Relaxed structures from a DFT study of the O vacancy at the threading edge (a-type) dislocation in ZnO (P63mc)

They can include metastable forms and reference structures, such as a clean host or a free molecule. Learned potentials proposed many of the starting structures, and made any amorphous part.

The defect in the dipole's cell (O339Zn340), relaxed in r2SCAN:
679
Lattice="27.3351 0 0 1.646 28.0585 -0.0001 0 0 10.4225" pbc="T T T"
Zn 9.098 9.173 0.002
Zn 10.787 17.707 -0.001
Zn 7.653 17.763 0
Zn 12.452 20.482 0
Zn 6.041 20.551 0
Zn 9.259 20.551 0.001
Zn 21.305 19.349 0.458
O 3.349 8.886 1.95
O 9.121 9.223 1.944
O 6.183 9.273 1.934
O 4.564 12.006 1.944
O 10.741 11.968 1.948
O 21.314 14.123 1.937
O 18.271 14.256 1.946
O 24.358 14.253 1.944
O 27.345 14.534 1.949
O 19.805 17.027 1.943
O 22.813 17.02 1.942
O 16.873 17.362 1.943
O 25.745 17.359 1.941
O 16.269 0.235 1.987
O 19.64 0.157 1.986
O 23.013 0.184 1.986
O 26.457 0.334 1.982
O 12.837 0.435 1.986
O 2.577 0.518 1.984
O 9.407 0.63 1.99
O 6.009 0.659 1.989
O 17.966 2.912 1.98
O 21.327 2.883 1.979
O 24.708 2.937 1.978
O 14.585 3.025 1.982
O 0.805 3.083 1.979
O 11.152 3.236 1.986
O 4.262 3.293 1.986
O 7.707 3.456 2.001
O 19.668 5.634 1.972
O 22.996 5.638 1.971
O 16.339 5.705 1.973
O 26.348 5.721 1.971
O 2.413 5.895 1.971
O 12.976 5.855 1.975
O 9.535 6.14 1.988
O 5.88 6.206 1.988
O 21.325 8.438 1.962
O 18.146 8.488 1.962
O 24.509 8.493 1.961
O 15.012 8.633 1.961
O 27.648 8.649 1.959
O 11.968 8.846 1.956
O 19.769 11.302 1.954
O 22.871 11.302 1.953
O 16.7 11.45 1.955
O 25.941 11.455 1.953
O 1.613 11.706 1.951
O 13.69 11.683 1.954
O 7.667 12.122 1.952
O 15.284 14.524 1.952
O 3.004 14.784 1.952
O 12.292 14.76 1.955
O 6.091 14.926 1.957
O 9.226 14.917 1.959
O 1.423 17.581 1.956
O 13.864 17.571 1.958
O 4.511 17.721 1.961
O 10.791 17.713 1.963
O 7.654 17.765 1.964
O 18.682 20.175 1.964
O 23.922 20.167 1.963
O 27.002 20.343 1.961
O 15.605 20.351 1.964
O 2.83 20.474 1.965
O 6.04 20.544 1.968
O 9.261 20.546 1.969
O 12.459 20.478 1.967
O 21.293 22.605 2.015
O 17.766 22.923 1.981
O 24.821 22.9 1.979
O 14.353 23.127 1.978
O 28.253 23.094 1.976
O 4.3 23.227 1.976
O 10.994 23.246 1.978
O 7.652 23.279 1.977
O 19.609 25.486 1.996
O 22.965 25.467 1.996
O 16.162 25.707 1.986
O 26.424 25.65 1.985
O 2.538 25.832 1.981
O 12.737 25.901 1.985
O 5.958 25.964 1.983
O 9.346 25.988 1.984
Zn 20.074 18.917 2.521
Zn 22.535 18.905 2.522
Zn 19.64 2.04 2.599
Zn 16.251 2.123 2.598
Zn 23.029 2.07 2.598
Zn 26.457 2.217 2.597
Zn 12.822 2.323 2.599
Zn 2.578 2.404 2.598
Zn 9.384 2.526 2.601
Zn 6.017 2.554 2.601
Zn 17.988 4.787 2.598
Zn 21.333 4.758 2.598
Zn 24.689 4.814 2.596
Zn 14.626 4.902 2.596
Zn 0.748 4.958 2.595
Zn 11.204 5.113 2.599
Zn 4.2 5.168 2.6
Zn 7.7 5.363 2.604
Zn 19.722 7.5 2.6
Zn 22.933 7.505 2.599
Zn 16.535 7.565 2.6
Zn 26.126 7.58 2.598
Zn 1.918 7.713 2.595
Zn 13.414 7.686 2.598
Zn 4.924 7.91 2.595
Zn 10.392 7.868 2.598
Zn 18.187 10.344 2.599
Zn 21.32 10.295 2.597
Zn 24.455 10.349 2.597
Zn 15.113 10.489 2.596
Zn 27.533 10.504 2.594
Zn 3.203 10.736 2.586
Zn 12.106 10.7 2.589
Zn 6.144 11.099 2.603
Zn 9.161 11.057 2.607
Zn 19.751 13.15 2.59
Zn 22.877 13.15 2.589
Zn 16.686 13.302 2.59
Zn 25.948 13.306 2.588
Zn 13.699 13.542 2.588
Zn 1.601 13.563 2.586
Zn 4.592 13.846 2.599
Zn 10.708 13.811 2.6
Zn 7.655 13.958 2.608
Zn 21.307 15.957 2.578
Zn 18.229 16.1 2.592
Zn 24.392 16.096 2.59
Zn 15.29 16.384 2.586
Zn 27.334 16.393 2.585
Zn 3.012 16.634 2.597
Zn 12.28 16.611 2.598
Zn 6.095 16.775 2.604
Zn 9.207 16.766 2.605
Zn 17.073 19.209 2.582
Zn 25.533 19.204 2.58
Zn 1.288 19.436 2.59
Zn 13.993 19.427 2.592
Zn 4.453 19.579 2.596
Zn 7.651 19.624 2.6
Zn 10.842 19.57 2.598
Zn 19.422 21.931 2.589
Zn 23.161 21.917 2.59
Zn 16.009 22.184 2.582
Zn 26.584 22.172 2.58
Zn 2.639 22.332 2.589
Zn 12.646 22.335 2.591
Zn 5.987 22.409 2.595
Zn 9.315 22.41 2.596
Zn 21.283 24.55 2.585
Zn 17.829 24.798 2.595
Zn 24.741 24.772 2.595
Zn 14.402 25.002 2.596
Zn 28.192 24.966 2.595
Zn 4.278 25.102 2.596
Zn 11.02 25.119 2.6
Zn 7.657 25.152 2.6
Zn 19.586 27.387 2.598
Zn 22.975 27.367 2.598
Zn 26.417 27.533 2.598
Zn 16.152 27.594 2.598
Zn 2.538 27.714 2.597
Zn 5.969 27.848 2.599
Zn 12.724 27.787 2.599
Zn 9.347 27.87 2.603
Zn 7.636 8.383 2.78
O 4.904 7.908 4.549
O 21.307 15.948 4.536
O 24.407 16.074 4.549
O 19.851 18.838 4.458
O 22.761 18.825 4.457
O 16.25 2.144 4.588
O 19.64 2.06 4.588
O 23.03 2.093 4.586
O 26.456 2.24 4.585
O 12.822 2.341 4.59
O 2.578 2.425 4.588
O 9.388 2.528 4.596
O 6.013 2.556 4.596
O 17.989 4.801 4.579
O 21.333 4.773 4.579
O 24.687 4.832 4.577
O 14.628 4.918 4.581
O 0.746 4.976 4.578
O 11.203 5.127 4.588
O 4.206 5.186 4.588
O 7.708 5.323 4.606
O 19.721 7.505 4.568
O 22.93 7.511 4.567
O 16.537 7.567 4.566
O 26.121 7.584 4.563
O 1.91 7.714 4.557
O 13.416 7.686 4.562
O 10.397 7.865 4.557
O 7.62 8.06 4.614
O 18.183 10.34 4.562
O 21.319 10.293 4.561
O 24.457 10.346 4.561
O 15.105 10.48 4.562
O 27.539 10.495 4.559
O 3.21 10.735 4.553
O 12.096 10.695 4.558
O 6.163 11.05 4.551
O 9.136 10.998 4.557
O 19.749 13.142 4.552
O 22.878 13.142 4.551
O 16.673 13.288 4.555
O 25.961 13.293 4.553
O 13.684 13.529 4.559
O 1.615 13.552 4.556
O 4.609 13.825 4.558
O 10.689 13.786 4.561
O 7.654 13.933 4.562
O 18.215 16.079 4.551
O 15.277 16.368 4.557
O 27.347 16.378 4.555
O 3.024 16.62 4.564
O 12.267 16.595 4.566
O 6.099 16.762 4.567
O 9.202 16.751 4.568
O 17.014 19.203 4.554
O 25.595 19.199 4.55
O 1.312 19.425 4.566
O 13.97 19.414 4.568
O 4.461 19.572 4.571
O 7.651 19.619 4.574
O 10.833 19.562 4.572
O 19.444 21.923 4.611
O 23.132 21.905 4.613
O 16.007 22.191 4.587
O 26.584 22.182 4.586
O 2.64 22.341 4.582
O 12.644 22.341 4.583
O 5.987 22.417 4.582
O 9.315 22.417 4.582
O 21.282 24.584 4.596
O 17.833 24.811 4.595
O 24.736 24.785 4.594
O 14.404 25.017 4.589
O 28.19 24.987 4.587
O 4.277 25.119 4.586
O 11.021 25.133 4.588
O 7.656 25.166 4.587
O 19.582 27.411 4.595
O 22.978 27.391 4.594
O 16.151 27.612 4.592
O 26.417 27.556 4.59
O 2.537 27.738 4.588
O 12.725 27.801 4.592
O 5.967 27.864 4.59
O 9.346 27.883 4.592
Zn 5.936 6.258 5.148
Zn 19.639 0.18 5.208
Zn 23.016 0.21 5.204
Zn 16.265 0.259 5.204
Zn 26.458 0.36 5.203
Zn 2.578 0.543 5.203
Zn 12.835 0.456 5.204
Zn 9.407 0.64 5.204
Zn 6.008 0.67 5.204
Zn 17.964 2.929 5.202
Zn 21.328 2.901 5.202
Zn 14.581 3.044 5.198
Zn 24.71 2.959 5.198
Zn 0.807 3.107 5.196
Zn 4.267 3.319 5.195
Zn 11.148 3.255 5.197
Zn 7.705 3.439 5.199
Zn 19.667 5.641 5.196
Zn 22.998 5.647 5.195
Zn 16.334 5.711 5.191
Zn 26.355 5.729 5.186
Zn 2.434 5.903 5.17
Zn 12.96 5.861 5.178
Zn 9.497 6.164 5.158
Zn 21.325 8.436 5.199
Zn 18.145 8.483 5.199
Zn 24.508 8.488 5.198
Zn 15.013 8.623 5.197
Zn 27.644 8.638 5.195
Zn 11.976 8.839 5.195
Zn 3.333 8.882 5.192
Zn 6.185 9.234 5.205
Zn 9.098 9.173 5.213
Zn 19.766 11.294 5.201
Zn 22.873 11.294 5.2
Zn 16.693 11.438 5.199
Zn 25.947 11.443 5.198
Zn 1.616 11.696 5.193
Zn 13.684 11.672 5.195
Zn 10.726 11.943 5.199
Zn 4.573 11.987 5.196
Zn 7.665 12.104 5.209
Zn 21.314 14.114 5.197
Zn 18.261 14.236 5.196
Zn 24.369 14.232 5.195
Zn 15.271 14.511 5.191
Zn 27.356 14.522 5.19
Zn 12.279 14.743 5.2
Zn 3.015 14.77 5.199
Zn 6.095 14.917 5.207
Zn 9.22 14.907 5.208
Zn 19.8 17.009 5.165
Zn 22.821 17 5.164
Zn 16.859 17.353 5.194
Zn 25.76 17.351 5.192
Zn 1.431 17.571 5.202
Zn 13.855 17.559 5.204
Zn 4.515 17.717 5.209
Zn 10.786 17.708 5.21
Zn 7.653 17.763 5.211
Zn 18.592 20.174 5.19
Zn 24.016 20.163 5.19
Zn 15.57 20.356 5.206
Zn 27.038 20.35 5.205
Zn 2.841 20.481 5.208
Zn 12.448 20.481 5.209
Zn 6.042 20.551 5.21
Zn 9.258 20.552 5.211
Zn 21.287 22.69 5.228
Zn 17.768 22.941 5.226
Zn 24.815 22.918 5.228
Zn 14.355 23.143 5.209
Zn 28.249 23.114 5.208
Zn 4.298 23.245 5.207
Zn 7.651 23.294 5.208
Zn 10.996 23.26 5.208
Zn 19.606 25.516 5.207
Zn 22.966 25.498 5.208
Zn 16.162 25.726 5.208
Zn 26.421 25.673 5.208
Zn 2.538 25.856 5.206
Zn 12.737 25.917 5.206
Zn 5.957 25.983 5.206
Zn 9.346 26.003 5.207
Zn 21.31 19.623 5.388
O 6.183 9.273 7.146
O 22.797 17.049 7.118
O 19.825 17.062 7.119
O 18.575 20.179 7.147
O 24.037 20.165 7.146
O 16.264 0.245 7.197
O 19.64 0.167 7.198
O 23.018 0.194 7.196
O 26.457 0.334 7.193
O 12.837 0.436 7.197
O 2.577 0.518 7.195
O 9.407 0.63 7.202
O 6.009 0.659 7.201
O 17.965 2.916 7.191
O 21.329 2.887 7.19
O 24.711 2.941 7.189
O 14.583 3.029 7.192
O 0.805 3.084 7.19
O 11.152 3.237 7.198
O 4.262 3.293 7.197
O 7.707 3.456 7.212
O 19.668 5.636 7.183
O 22.997 5.64 7.183
O 16.338 5.708 7.184
O 26.348 5.723 7.182
O 2.413 5.895 7.183
O 12.975 5.857 7.186
O 9.535 6.14 7.199
O 5.88 6.206 7.2
O 21.325 8.44 7.173
O 18.146 8.49 7.173
O 24.508 8.495 7.172
O 15.012 8.635 7.172
O 27.647 8.65 7.17
O 11.967 8.846 7.167
O 3.349 8.885 7.161
O 9.121 9.223 7.155
O 19.77 11.306 7.165
O 22.869 11.306 7.164
O 16.702 11.454 7.167
O 25.939 11.457 7.165
O 1.613 11.705 7.162
O 13.69 11.682 7.166
O 4.564 12.005 7.155
O 10.741 11.967 7.159
O 7.667 12.122 7.163
O 21.314 14.136 7.152
O 18.278 14.261 7.155
O 24.353 14.255 7.154
O 15.284 14.522 7.162
O 27.345 14.531 7.16
O 3.004 14.782 7.163
O 12.293 14.758 7.166
O 6.092 14.925 7.169
O 9.226 14.916 7.17
O 16.869 17.36 7.162
O 25.751 17.355 7.159
O 1.425 17.579 7.167
O 13.863 17.569 7.169
O 4.512 17.721 7.173
O 10.79 17.713 7.174
O 7.654 17.765 7.175
O 21.315 19.999 7.193
O 15.562 20.362 7.171
O 27.048 20.353 7.168
O 2.847 20.478 7.174
O 6.044 20.546 7.178
O 9.257 20.547 7.179
O 12.443 20.481 7.176
O 21.286 22.731 7.223
O 17.781 22.92 7.207
O 24.8 22.893 7.207
O 14.355 23.13 7.191
O 28.249 23.096 7.189
O 4.3 23.229 7.188
O 10.994 23.248 7.189
O 7.652 23.281 7.188
O 19.603 25.517 7.204
O 22.97 25.497 7.204
O 26.418 25.648 7.197
O 16.166 25.706 7.199
O 2.537 25.832 7.193
O 12.738 25.901 7.196
O 5.957 25.965 7.194
O 9.347 25.989 7.196
Zn 19.64 2.049 7.81
Zn 16.249 2.131 7.81
Zn 23.031 2.077 7.81
Zn 26.457 2.217 7.809
Zn 12.822 2.324 7.81
Zn 2.578 2.405 7.809
Zn 9.384 2.527 7.812
Zn 6.017 2.554 7.812
Zn 17.987 4.791 7.809
Zn 21.334 4.761 7.809
Zn 24.69 4.817 7.808
Zn 14.626 4.905 7.808
Zn 0.748 4.959 7.806
Zn 11.204 5.113 7.811
Zn 4.2 5.168 7.811
Zn 7.7 5.363 7.815
Zn 19.721 7.502 7.811
Zn 22.933 7.506 7.81
Zn 16.535 7.567 7.811
Zn 26.126 7.581 7.809
Zn 1.917 7.714 7.806
Zn 13.414 7.687 7.809
Zn 4.924 7.909 7.806
Zn 10.392 7.868 7.81
Zn 18.188 10.347 7.809
Zn 21.32 10.296 7.808
Zn 24.454 10.351 7.808
Zn 15.115 10.491 7.807
Zn 27.532 10.505 7.805
Zn 3.203 10.735 7.798
Zn 12.106 10.7 7.801
Zn 6.144 11.099 7.815
Zn 9.161 11.056 7.819
Zn 19.755 13.152 7.801
Zn 22.873 13.152 7.801
Zn 16.69 13.306 7.801
Zn 25.944 13.309 7.799
Zn 13.699 13.54 7.8
Zn 1.601 13.561 7.798
Zn 4.593 13.845 7.81
Zn 10.708 13.81 7.811
Zn 7.655 13.958 7.819
Zn 21.307 15.973 7.78
Zn 18.246 16.107 7.778
Zn 24.378 16.1 7.777
Zn 15.286 16.379 7.802
Zn 27.34 16.386 7.8
Zn 3.015 16.632 7.808
Zn 12.278 16.609 7.809
Zn 6.096 16.774 7.815
Zn 9.207 16.764 7.816
Zn 19.87 18.871 7.833
Zn 22.748 18.853 7.833
Zn 17.004 19.212 7.808
Zn 25.608 19.204 7.808
Zn 1.316 19.434 7.807
Zn 13.966 19.425 7.808
Zn 4.462 19.578 7.81
Zn 7.651 19.623 7.812
Zn 10.833 19.57 7.811
Zn 23.073 21.837 7.756
Zn 19.495 21.867 7.76
Zn 16.021 22.184 7.788
Zn 26.568 22.171 7.785
Zn 2.635 22.334 7.798
Zn 12.649 22.337 7.801
Zn 5.987 22.411 7.806
Zn 9.316 22.412 7.807
Zn 21.282 24.611 7.824
Zn 17.84 24.793 7.807
Zn 24.728 24.763 7.807
Zn 14.405 25.003 7.808
Zn 28.188 24.967 7.806
Zn 4.277 25.103 7.808
Zn 11.021 25.12 7.811
Zn 7.657 25.153 7.811
Zn 19.581 27.406 7.811
Zn 22.98 27.386 7.812
Zn 26.416 27.532 7.809
Zn 16.152 27.593 7.81
Zn 2.537 27.714 7.808
Zn 5.969 27.848 7.81
Zn 12.724 27.787 7.811
Zn 9.347 27.87 7.814
Zn 7.636 8.383 7.992
O 21.307 15.93 9.738
O 18.208 16.064 9.738
O 24.413 16.06 9.737
O 16.25 2.143 9.801
O 19.64 2.059 9.8
O 23.03 2.092 9.799
O 26.457 2.241 9.796
O 12.822 2.341 9.802
O 2.578 2.426 9.8
O 9.388 2.528 9.808
O 6.014 2.556 9.807
O 17.989 4.801 9.791
O 21.333 4.773 9.79
O 24.687 4.832 9.789
O 14.628 4.917 9.792
O 0.746 4.976 9.789
O 11.203 5.127 9.8
O 4.206 5.186 9.799
O 7.708 5.323 9.817
O 19.721 7.504 9.779
O 22.931 7.51 9.778
O 16.536 7.566 9.777
O 26.122 7.583 9.774
O 1.911 7.714 9.768
O 13.416 7.685 9.773
O 4.904 7.908 9.76
O 10.397 7.865 9.768
O 7.62 8.06 9.826
O 18.181 10.337 9.773
O 21.319 10.291 9.772
O 24.459 10.343 9.771
O 15.103 10.478 9.772
O 27.541 10.494 9.77
O 3.21 10.736 9.765
O 12.095 10.696 9.769
O 9.136 10.998 9.768
O 6.163 11.05 9.762
O 19.744 13.135 9.763
O 22.883 13.135 9.762
O 16.668 13.284 9.765
O 25.965 13.29 9.763
O 13.684 13.53 9.771
O 1.615 13.554 9.768
O 4.609 13.825 9.769
O 10.689 13.786 9.772
O 7.655 13.933 9.773
O 15.282 16.372 9.771
O 27.342 16.382 9.769
O 3.022 16.621 9.775
O 12.27 16.596 9.777
O 6.099 16.762 9.779
O 9.202 16.752 9.78
O 19.857 18.788 9.759
O 22.749 18.777 9.759
O 17.038 19.216 9.782
O 25.568 19.212 9.782
O 1.303 19.427 9.783
O 13.978 19.416 9.784
O 4.458 19.573 9.785
O 7.65 19.619 9.786
O 10.836 19.563 9.786
O 19.44 21.921 9.8
O 23.138 21.905 9.798
O 16.003 22.192 9.796
O 26.588 22.183 9.793
O 2.641 22.34 9.792
O 12.643 22.34 9.794
O 5.987 22.416 9.793
O 9.314 22.416 9.794
O 21.282 24.569 9.839
O 17.832 24.815 9.808
O 24.737 24.79 9.808
O 14.403 25.019 9.801
O 28.191 24.989 9.799
O 4.277 25.119 9.797
O 11.02 25.133 9.799
O 7.656 25.166 9.798
O 19.582 27.408 9.81
O 22.978 27.388 9.81
O 16.151 27.613 9.804
O 26.417 27.557 9.801
O 2.538 27.738 9.799
O 12.724 27.801 9.803
O 5.967 27.864 9.801
O 9.346 27.883 9.804
Zn 19.639 0.178 10.419
Zn 23.016 0.208 10.416
Zn 16.265 0.257 10.416
Zn 26.459 0.36 10.414
Zn 2.579 0.543 10.414
Zn 12.834 0.456 10.415
Zn 9.406 0.64 10.416
Zn 6.008 0.67 10.415
Zn 17.965 2.929 10.414
Zn 21.328 2.901 10.414
Zn 14.581 3.044 10.41
Zn 24.71 2.958 10.41
Zn 0.808 3.107 10.407
Zn 4.267 3.319 10.406
Zn 11.148 3.255 10.408
Zn 7.705 3.439 10.41
Zn 19.667 5.64 10.408
Zn 22.998 5.646 10.406
Zn 16.333 5.71 10.403
Zn 26.355 5.729 10.398
Zn 2.434 5.903 10.381
Zn 12.96 5.861 10.389
Zn 9.497 6.164 10.369
Zn 5.936 6.259 10.359
Zn 21.325 8.434 10.411
Zn 18.145 8.481 10.411
Zn 24.508 8.486 10.409
Zn 15.013 8.622 10.409
Zn 27.644 8.637 10.406
Zn 11.976 8.839 10.407
Zn 3.333 8.883 10.403
Zn 6.185 9.235 10.416
Zn 19.764 11.289 10.414
Zn 22.874 11.289 10.413
Zn 16.691 11.436 10.41
Zn 25.948 11.441 10.409
Zn 1.615 11.697 10.404
Zn 13.685 11.672 10.406
Zn 10.726 11.944 10.41
Zn 4.573 11.988 10.407
Zn 7.665 12.105 10.42
Zn 21.313 14.098 10.406
Zn 18.255 14.229 10.409
Zn 24.374 14.225 10.408
Zn 15.272 14.513 10.403
Zn 27.355 14.524 10.402
Zn 12.279 14.744 10.412
Zn 3.016 14.771 10.41
Zn 6.095 14.918 10.419
Zn 9.22 14.907 10.42
Zn 19.786 16.944 10.419
Zn 22.833 16.936 10.419
Zn 16.871 17.355 10.398
Zn 25.747 17.353 10.398
Zn 1.428 17.571 10.415
Zn 13.858 17.559 10.417
Zn 4.513 17.717 10.42
Zn 18.639 20.182 10.409
Zn 23.964 20.173 10.408
Zn 15.581 20.359 10.421
Zn 27.026 20.353 10.42
Zn 2.837 20.481 10.421
Zn 21.291 22.635 10.408
Zn 17.775 22.934 10.404
Zn 24.808 22.911 10.402
Zn 14.355 23.143 10.415
Zn 28.249 23.114 10.414
Zn 4.298 23.244 10.417
Zn 7.651 23.293 10.419
Zn 10.996 23.26 10.418
Zn 19.605 25.51 10.42
Zn 22.967 25.492 10.42
Zn 16.161 25.726 10.416
Zn 26.422 25.673 10.416
Zn 2.539 25.857 10.416
Zn 12.736 25.918 10.417
Zn 5.957 25.983 10.417
Zn 9.346 26.003 10.418
